Calculated properties

HSE predicts that the W_Hf-Ba_Hf complex in monoclinic HfO₂ [P2₁/c, No. 14] (charge +1, spin 1/2, about C1 symmetry, nucleus: Ba with 8 O at 2.41 to 3.27 Å, part of the defect, 4.43 Å from the atom with the most spin) (remark: a lower, rearranged state exists; the isotropic part lacks core polarization) has an isotropic ¹³⁷Ba hyperfine coupling a of 80.1 MHz and an anisotropic ¹³⁷Ba hyperfine parameter b (A∥ = a + 2b) of 26.2 MHz.